crystal & space group & system & theory & remark & common logarithm of the permeability coefficient in atoms per metre per second at 100 °C & common logarithm of the permeability coefficient in atoms per metre per second at 400 °C & common logarithm of the permeability coefficient in atoms per metre per second at 800 °C \\
\hline
cubic W & Im-3m & interstitial P diffusion, p(PH3) = p(H2) = 1 bar, assuming a dilute solution and no compound formation & PBEsol + harmonic transition-state theory on rescaled r2SCAN geometries and vibrations & not checked against measurements; the barrier differs much at the rougher settings that chose the path & -55.9 & -21.1 & -4.8 \\